Simulation summary

## Cu<sub>2</sub>SnSeS<sub>2</sub> in No. 36
r²SCAN results
E<sub>f</sub>: -0.39 eV per atom